Simulation summary

| formula | case | theory | remark | log10 of the uptake rate on Ru(0001) over that on SiO2 (150 °C) | log10 of the uptake rate on Ru(0001) over that on SiO2 (250 °C) |
|---|---|---|---|---|---|
| bare ruthenium(0001) versus amorphous SiO2, OH coverage 4.1 nm⁻² | initial uptake of tricarbonyl(trimethylenemethane)ruthenium after the inhibitor butylphosphonic acid (100 Pa; a full layer wherever it stays), precursor pressure of 10 Pa | transition-state theory on rev-vdW-DF2//r2SCAN+rVV10 (no better than guessing on published processes) | this method missed its lab check on sticking probabilities; first steps on ideal surfaces, not a film's selectivity; one patch of a glass that a learned potential made; the reference surface relaxed to a lower form; the slab has a lower form; this approach missed its lab check on selectivity; uptake on Ru(0001) is rough; uptake on SiO2 may be too high | -48.8 | -39.4 |